PbSnO3/BiScxIn1−xO3 (x = 0.25) interface on a (001) PbSnO3 substrate
functional: a dielectric-dependent hybrid + spin-orbit coupling
VBO (PbSnO3 − BiSc0.25In0.75O3): -0.072 eV
theoretical energy gap of PbSnO3: 3.003 eV
theoretical energy gap of BiSc0.25In0.75O3: 3.601 eV